First-principles data

We ran vdW-DF2 on Lu2Pt2Al (space group C2/m) and found that its calculated band gap is 0.00 eV.
When Ag₃NbS₄ (space group No. 217) is calculated with DFT-HSE06, the calculated smallest direct gap is 2.031 eV.
When CaCl₄K₂ (space group No. 12) is calculated with MACE-MPA-0 (machine-learned potential), the lowest optical phonon at the zone centre (negative if imaginary) is 23.35 cm⁻¹.
When AsMg₂Pt₃ (space group No. 166) is calculated with DFT-HSE06, the volume is 16.7 Å³/atom.
We ran DD-r2SCANH on Ga4Al3PAs6 (space group R3m) and found that its calculated band gap is 1.88 eV.
When CHfNb₂ (space group No. 65) is calculated with DFT-PBEsol, the lowest optical phonon at the zone centre (negative if imaginary) is 119.8 cm⁻¹.
We ran rVV10 on HfPtSSe₃ (space group No. 156) (at 1.5 gigapascals) and found that its density of states within about 0.2 eV of the Fermi level is 0.116 states/eV per atom.
When Co₃Si (space group No. 194) (biaxially strained by +1% in the (10-10) plane) is calculated with PET-MAD-S 1.6 (machine-learned potential), the lowest optical phonon at the zone centre (negative if imaginary) is 68.66 cm⁻¹.